{"formula": "beta-gallium oxide", "case": "(Zr_{Ga} + V_{O}) complex, on an Ga site with 6 O neighbours (mean 2.00 Å) and an O site with 4 Ga neighbours (mean 2.01 Å), total moment 1 μB at q = +2 and 0 μB at q = +1, metastable geometry at q = +2 and +1", "xc": "DD-r²SCAN", "remark": "one charge is never the lowest (negative U); the pair isn't bound at some charges", "(+1/+2) double donor level above the valence band [eV]": 3.11, "(+1/+2) double donor level below the conduction band [eV]": 2.43}
{"formula": "NO on P's site in free-standing monolayer phosphorene", "xc": "r²SCAN+rVV10", "remark": "the carrier is lower when delocalised; such values missed their lab check", "acceptor ionization energy (-1/0) [eV]": 1.57, "(-1/0) acceptor level below the conduction band [eV]": -0.54, "CTL (0/-1) w.r.t. vacuum [eV]": -3.62}
{"formula": "zinc-blende GaAs", "sg": "F-43m", "case": "Te on As's site next to a vacancy of Ga, net spin 1 μB at charge -1 and 0 μB at charge -2", "xc": "HSE06", "(-2/-1) double acceptor level above the valence band [eV]": 0.50, "(-2/-1) double acceptor level below the conduction band [eV]": 0.85}
{"formula": "tetragonal ordered Mg0.5Zn0.5Se", "sg": "P-4m2, No. 115", "case": "K at the Zn position, alloy with ordered site occupancies", "xc": "DD-RSH-CAM", "remark": "a lower state may be missing; this method missed its lab check", "(+1/+2) double donor level above the valence band [eV]": 0.31, "(+1/+2) double donor level below the conduction band [eV]": 3.44}
{"formula": "bixbyite indium oxide", "case": "(F_{O} + V_{In}) complex, In site, CN = 6 (O), d_avg = 2.19 Å, M = 1 μB (q = -1), 0 μB (q = -2)", "xc": "DD-r²SCAN", "remark": "one charge is never the lowest (negative U)", "(-2/-1) double acceptor level above the valence band [eV]": 2.23, "(-2/-1) double acceptor level below the conduction band [eV]": 1.29}
{"formula": "ferroelectric lithium niobate", "case": "Ba_{Li} defect", "xc": "DD-RSH-CAM", "remark": "this method missed its lab check", "(0/+1) donor level above the valence band [eV]": 5.21, "donor ionization energy (0/+1) [eV]": 0.99}
{"formula": "HfO2", "sg": "Pca21", "case": "C on O's site, on the O site with 4 Hf neighbours at a mean 2.18 Å, net spin 0 μB at charge +4 and 1 μB at charge +3, in a metastable form at charge +4", "xc": "HISS", "remark": "it has rearranged away from the named sites; this method missed its lab check", "(+3/+4) transition level above the valence band [eV]": 2.95, "(+3/+4) transition level below the conduction band [eV]": 4.02}
{"formula": "hafnium silicate (HfSiO4)", "sg": "I4_1/amd, #141", "case": "Y_{Hf} defect, spin-polarized, total moment 1 μB at charge state 0 and 0 μB at charge state -1", "xc": "DD-r²SCAN", "acceptor ionization energy (-1/0) [eV]": 1.00, "(-1/0) acceptor level below the conduction band [eV]": 7.59}